First-principles data

| Crystal | Symmetry | Case | Method | Remark | Result |
|---|---|---|---|---|---|
| RhAl | Pm-3m, no. 221 | vacancy-assisted zirconium migration, substitutional on the Rh site, paired with V_Rh | optB86b-vdW on r2SCAN geometries | the same calculation in r2SCAN missed its lab check; may not be converged with the cell's size; an upper bound | activation energy of diffusion at a fixed vacancy concentration 3.27 eV |
| 4H-SiC | P63mc | Mo on Si's site, 4H polytype, quasi-cubic (k) Si site, charge +1, 1 unpaired electron, no free-carrier scattering, averaged over directions | r2SCAN + T-matrix and Boltzmann transport | this method missed its lab check on dopants that give free carriers; the defect's scattering is probably a little low; leaves out scattering by the defect's spin or reorientation; rough, as its electronic state depends on the k-points | lattice thermal conductivity at 300 K (1e17 defects/cm³) 424 W/(m K); lattice thermal conductivity at 300 K (1e18 defects/cm³) 397 W/(m K); lattice thermal conductivity at 300 K (1e19 defects/cm³) 303 W/(m K); lattice thermal conductivity at 300 K (1e20 defects/cm³) 160 W/(m K) |
| ligand exchange in water ([Fe(C2H3O2)2(H2O)4]⁺ + C2H3O2⁻ ⇄ [Fe(C2H3O2)3(H2O)3] + H2O) | - | ligand, in any protonation state: acetate | ωB97M-V/SMD//B3LYP-D4 with no outer waters | this method missed its lab check; the method's mean absolute error on like measurements is 9.3 log units | log10 of the binding constant at 25 °C 9.8; standard Gibbs energy of reaction at 25 °C -56.1 kJ/mol |
| clean Ni(100) slab | - | etch step NF3(g) → 2 F (each on 2 Ni) + NF (on 4 Ni) (NF3 breaking its N-F bond), cell area 0.96 nm² | r2SCAN+rVV10 | not checked against measurements; no saddle was found | activation barrier (from the start of the path) 0.00 eV |
| amorphous multicomponent oxide with In, Ga and Zn cations in a mole ratio of 1:2:1 | - | In atom (bonded to 5 O at 2.04 to 2.19 Å), defect-free, melt-quenched sample 8 | r²SCAN | such values missed their lab check, which had only other elements; a learned potential made the glass | quadrupole coupling C_Q of ¹¹⁵In 289 MHz; field-gradient asymmetry η 0.10 |
| amorphous InGaZnO4 quenched at 3 K/ps | - | O atom (bonded to 1 Ga and 3 Zn; 2.54 Å from the defect) at an O vacancy holding one H (charge +1; as H on metal; the missing O was bonded to 2 In and 2 Zn; nearest metals Zn at 1.9 Å, In at 2.0 Å, Zn at 2.3 Å, In at 2.4 Å and Ga at 3.4 Å) | LAK on r2SCAN geometries | such values missed their lab check; a learned potential made the glass | quadrupole coupling C_Q of ¹⁷O -2.84 MHz |
| amorphous form of In2O3 | - | O atom (bonded to 3 In; 2.80 Å from the defect) at interstitial H (charge -1; as a hydroxyl; nearest metals In at 2.6 Å, In at 2.7 Å, In at 2.7 Å, In at 2.9 Å and In at 3.5 Å) | r²SCAN | not checked against measurements; a learned potential made the glass; it may ionize in a larger cell; metals trap two of the electrons, and in HSE06 such forms are almost never as stable as charge +1; includes a lasting rearrangement of the glass; without the cell's charged background, about 0.2 eV higher per unit of positive charge; with the core hole its sign may differ | initial-state O 1s binding-energy shift (relative to its element's mean in the defect-free film) -0.36 eV; initial-state O 1s binding-energy shift (relative to the same atom without the defect) -0.59 eV |
| zinc-blende AlP | F-43m | Li on Al's site, in the growth that favours it most, with chemical potentials relative to the elements of -1.19 eV for Li and -1.38 eV for Al | r2SCAN with HSE06 band edges | not checked against measurements | formation energy with Fermi level at valence band top (charge -2) 4.61 eV |
| amorphous Ga-Zn oxide (Ga:Zn = 1:5) | - | Zn atom (bonded to 4 O at 1.91 to 2.14 Å), defect-free, quenched sample 3 | r²SCAN | such values missed their lab check; a learned potential made the glass | quadrupole coupling C_Q of ⁶⁷Zn 44.3 MHz; field-gradient asymmetry η 0.36 |
| α-quartz SiO2 | P3_221, no. 154 | (S_O + N_O) complex, charge 0, spin 1/2, about C1 symmetry, nucleus: N with 2 Si at 1.68 to 1.69 Å, part of the defect and with the most spin | r2SCAN on HSE06 geometries | in a test radical the isotropic part was over 25% off the all-electron value | isotropic ¹⁴N hyperfine coupling a 43.1 MHz; axial ¹⁴N hyperfine coupling b (A∥ = a + 2b) 35.3 MHz |
| wurtzite GaN with Be on 16.7% of the cation sites and Hf on 16.7% of the cation sites | - | stress-free, one quasi-random Ga32Be8Hf8N48 cell, single domain | r2SCAN+rVV10 | - | clamped-ion piezoelectric constant e33 -0.84 C/m²; internal-strain part of the piezoelectric constant e33 2.74 C/m²; clamped-ion elastic constant C33 432 GPa |
| monoclinic ZrO2 | - | (Sr_Zr + Nb_Zr) complex, charge 0, spin 1/2, about C1 symmetry, nucleus: Zr with 7 O at 2.04 to 2.32 Å, 3.91 Å from the atom with the most spin | DD-PBE0 on HSE06 geometries | this charge is never the stable one | net spin on the atom (in its Voronoi cell) 0.006 electrons |
| In-Ga-O in the amorphous phase (In:Ga at. ratio 3:1) | - | O atom (of a hydroxyl; neighbours In at 2.18 Å (which has 6 O), In at 2.20 Å (6 O), In at 2.24 Å (6 O); H at 1.022 Å; 1.02 Å from the defect) at interstitial H (charge +1; as a hydroxyl; nearest metals In at 2.4 Å, In at 2.4 Å, In at 2.8 Å, In at 2.9 Å and In at 2.9 Å) | HSE06 ΔSCF on r2SCAN geometries | a learned potential made the glass; without the cell's charged background, about 0.2 eV higher per unit of positive charge | core-level O 1s binding-energy shift (relative to its element's mean in the defect-free film) 1.17 eV |
| gaseous Hf(GeH3)Cl3 | - | name: trichloro(germyl)hafnium | G0W0@ωB97X-D3(BJ)//ωB97X-D3(BJ) | not checked against measurements | binding energy of occupied level 1 (counted from the highest, with levels of like energy grouped) 9.8 eV; binding energy of occupied level 2 (counted from the highest, with levels of like energy grouped) 12.0 eV; binding energy of occupied level 3 (counted from the highest, with levels of like energy grouped) 12.3 eV; binding energy of occupied level 4 (counted from the highest, with levels of like energy grouped) 12.7 eV; binding energy of occupied level 5 (counted from the highest, with levels of like energy grouped) 13.0 eV; binding energy of occupied level 6 (counted from the highest, with levels of like energy grouped) 13.6 eV |
| reactant complex of the gas-phase oxidative addition Pt(acac)2 + N2H4 → Pt(acac)2(NH2)2 | - | singlet; acac: acetylacetonate | ωB97X-D3(BJ) | - | N-N distance (bond that the reaction breaks) 1.44 Å; N-N Mayer bond order (bond that the reaction breaks) 1.07; Pt-N distance (shorter bond that the reaction forms) 2.02 Å; Pt-N Mayer bond order (shorter bond that the reaction forms) 0.74; Pt-N distance (longer bond that the reaction forms) 2.99 Å; Pt-N Mayer bond order (longer bond that the reaction forms) 0.05 |
| Mg-Si codoped zincblende Al0.67Sc0.33N with 4.17% and 4.17% of the cations replaced, respectively | - | fully relaxed, single Al28Sc16Si2Mg2N48 SQS | r²SCAN | not checked against measurements | energy relative to the wurtzite phase 95.3 meV per formula unit |
| CH2CHCCH2 adsorbed on Rh(211) with an O precoverage of 5.6 nm⁻² | - | A = 1.07 nm² | rev-vdW-DF2 | the layer rearranges into a higher form than its reference, and a lower one may exist; the search may have missed a lower arrangement of the layer | net Bader charge on the adsorbate -0.20 e; work function change on adsorption -0.42 eV; highest harmonic wavenumber of the adsorbate 3044 cm-1 |
| a parallel bilayer of PtS2 on HfS2 sliding from AbC AbC to AbC BcA stacking | - | sites lettered from the bottom, anions in capitals, strained to a common lattice | rev-vdW-DF2 | not checked against measurements; this method probably binds layers somewhat too strongly | interlayer binding energy (in AbC AbC stacking) 20.40 meV/Å²; sliding barrier (out of AbC AbC stacking) 35.07 meV per unit cell; sliding barrier per area (out of AbC AbC stacking) 3.160 meV/Å²; sliding barrier (out of AbC BcA stacking) 5.91 meV per unit cell |
| atomic Cl on the Si-terminated TaSi2(10-12) surface | - | 1.0 Cl atoms/nm², most stable site | rev-vdW-DF2 | a host atom moved far off its site | height of Cl above the clean surface's top atoms 0.52 Å; distance from Cl to the nearest Ta 2.50 Å; distance from Cl to the nearest Si 2.73 Å; Bader charge of Cl -0.62 e |
| gallium on the aluminum site near the interface of a-Al2O3 on a-InGaZn4O7 | - | layer: amorphous Al2O3, distance from interface 2: 1.8 Å, bonded atoms: 5 O | HSE | one site in one model; shallow levels aren't counted | stable charge with the Fermi level at the VBM of amorphous InGaZn4O7 2 e; stable charge with the Fermi level at the CBM of amorphous InGaZn4O7 0.00 e |
| beta-Ga2O3 | C2/m, no. 12 | (Vac_O + Li_Ga) complex, Ga site with 6 O neighbours at a mean 2.00 Å and O site with 3 Ga neighbours at a mean 1.87 Å, magnetic moment 1 μ_B at q = -1 and 0 μ_B at q = -2, metastable configuration at q = -1 | HSE | one charge is never the lowest (negative U); the host also self-traps holes; such barriers missed their lab check, and real ones can be far lower | Marcus capture barrier (hole capture at charge -2) 0.28 eV |
| In-Ga-O in the amorphous phase (In:Ga at. ratio 1:5) | - | O atom (bonded to 1 In and 2 Ga; 3.14 Å from the defect) at an O vacancy with two H 4.0 and 5.8 Å away (charge +2; as one H on metal and a hydroxyl; the missing O was bonded to 3 Ga; the metals nearest to the vacant site are Ga at 2.1 Å, Ga at 2.2 Å, Ga at 2.6 Å, Ga at 2.8 Å and Ga at 3.0 Å) | HSE06 on r2SCAN geometries | such values missed their lab check; a learned potential made the glass; includes a lasting rearrangement of the glass | quadrupole coupling C_Q of ¹⁷O 5.86 MHz |
| cubic Sc2O3 | - | (F_O + Al_Sc) complex, charge -1, on the Sc site with 6 O at 2.12 Å, atom: Al with 5 O at 1.87 to 1.97 Å and 1 F at 1.94 Å, part of the defect | r2SCAN ΔSCF | such values missed their lab check, which had only other elements | core-level Al 2p binding-energy shift (relative to Al on Sc's site at charge 0) -0.08 eV; initial-state part of the Al 2p shift (relative to Al on Sc's site at charge 0) -0.07 eV; final-state (screening) part of the Al 2p shift (relative to Al on Sc's site at charge 0) -0.01 eV |
| sinoite (Si2N2O) | - | Ni_Si, charge +1, spin 5/2, about C1 symmetry, nucleus: Si with 1 O at 1.61 Å and 3 N at 1.71 to 1.75 Å, 3.04 Å from the atom with the most spin, mean of 2 alike | PBEsol on HSE06 geometries | the isotropic part lacks core polarization | isotropic ²⁹Si hyperfine coupling a 2.23 MHz; axial ²⁹Si hyperfine coupling b (A∥ = a + 2b) -0.37 MHz |